Crystal; Space group; System; Functional; Remark; CBM effective mass [m₀]; experiment
BaBrI; -; freestanding sheet; GGA-PBEsol; -; 0.85; -
CdGe2I6; P-3m1; +3% biaxial strain in the (0001) plane, other dimensions held; rev-vdW-DF2; -; 0.30; -
β-quartz SiO₂; -; at 4 GPa; GGA-PBEsol; -; 0.53; SiO2 (amorphous): electron mass 0.5 m_e (film, tunnelling effective mass, thermally grown thin oxide, Fowler-Nordheim tunnelling)
Al₅B₂P₇; Imm2, no. 44; +3% biaxial (001) strain at constant perpendicular cell length; GGA-PBEsol; -; 0.35; -
ordered BaZr₀.₅Ti₀.₅O₃; Fm3̄m, no. 225; -1.5% strain along [110], no Poisson relaxation; DFT-LDA; -; 0.55; -
CaH₄ZnO₄; -; freestanding sheet, biaxial in-plane strain ε = +0.5%; rev-vdW-DF2; -; 0.47; -
cubic Ba₂BiSbO₆; -; (001)-plane biaxial strain: +2.4%; r2SCAN meta-GGA; -; 0.33; -
ordered Hf₀.₇₅Zr₀.₂₅O₂; Pmm2, no. 25; -; GGA-PBEsol; -; 0.93; -
α-AlF₃; R3̄c, no. 167; at 6 GPa; WC; -; 0.55; -
Y₃AlO₆; R3̄, no. 148; -; DFT-LDA; -; 1.92; -
3R-MoSe₂; R3m, no. 160; +1.5% biaxial (0001) strain at constant perpendicular cell length; rev-vdW-DF2; doubtful; 0.77; MoSe2 (P63/mmc): electron mass 0.8 m_e (monolayer)
GeBi₃SbTe₇; P3m1, no. 156; -; DFT-LDA; -; 0.11; -
AlNbO₄; P4̄m2, no. 115; -; GGA-PBEsol; doubtful; 0.70; -
BaPbTi₂O₆; Amm2, no. 38; -; GGA-PBE; -; 0.87; -
Cd₃SnS₂Se₂; P3m1, no. 156; -; LDA (VWN); -; 0.19; -
Bi₅SbSe₂Te₇; P3m1, no. 156; -; r²SCAN+D3(BJ); doubtful: the gap is so narrow that the bands may be inverted; 0.30; -
ScInO₃; R3c, no. 161; at 6 GPa; AM05; -; 0.40; -
rutile GeO2; P42/mnm; -; GGA-PBE; -; 0.24; -
α-Si₃N₄; -; (0001)-plane biaxial strain: -0.5%; PBE+D3(BJ); -; 0.71; Si3N4 (amorphous): electron mass 0.5 m_e (film, approximate value)
PbZnSiSe₄; I4̄, no. 82; -; r2SCAN meta-GGA; -; 0.55; -
ordered WSe₀.₇₅Te₁.₂₅; P3m1, no. 156; -; rev-vdW-DF2; -; 0.48; -
InGaZnO₄; R3m, no. 160; (0001)-plane biaxial strain: -1%; GGA-PBEsol; -; 0.19; unstrained InGaZnO4 (amorphous): electron mass 0.34 m_e
H₄MnO₂Br₂; C2/m, no. 12; uniaxial strain ε = +2% along [010]; GGA-PBEsol; "not the ground state; doubtful"; 1.96; -
ordered Ge₀.₁Si₀.₉; R3m, no. 160; uniaxial strain ε = +2% along [11̄00]; r2SCAN meta-GGA; doubtful: the k-points may have missed a band edge, or a crossing of bands; 0.29; -
PbSrTi₂O₆; P4mm, no. 99; fixed BaSrTi₂O₆ cell; GGA-PBEsol; doubtful; 0.66; -
Au₈O₃S; P4̄2m, no. 111; (001)-plane biaxial strain: +1.6%; GGA-PBEsol; -; 0.61; -
ordered In₀.₅Ga₀.₅S; R3m, no. 160; -; vdW-DF-cx; -; 0.15; -
PbY₂ZrO₆; I4̄2m, no. 121; -; GGA-PBE; doubtful; 1.50; -
ordered Ge₀.₁₈₇₅Si₀.₈₁₂₅; Cm, no. 8; (001)-plane biaxial strain: -0.8%; GGA-PBE; -; 0.28; -
In3AlP3As; P3m1; +0.75% uniaxial strain along [0001]; GGA-PBEsol; -; 0.06; -
ordered Hf₀.₂₅Ti₀.₇₅O₂; Cmmm, no. 65; +4.5% biaxial (010) strain at constant perpendicular cell length; GGA-PBE; doubtful; 1.21; -
Ca₂HfSnO₆; Amm2, no. 38; -; BLYP; -; 0.38; -